Ti4Pd4Zn(001) surface (space group I4/mmm), 3.8 Å film
functional: HSE06
calculated band gap: 0.00 eV

RhCuAl (space group Fmmm)
functional: HSE06
calculated band gap: 0.00 eV